DFT-HSE06 predicts that Sr₂CaMgCu₄P₄ (space group C2/m, monoclinic) (remark: doubtful: it includes the strain energy of another functional's geometry) has an excess enthalpy over a mechanical mixture of P3̄m1 SrCaCu₂P₂ and P3̄m1 SrMgCu₂P₂ of 19.96 meV per atom.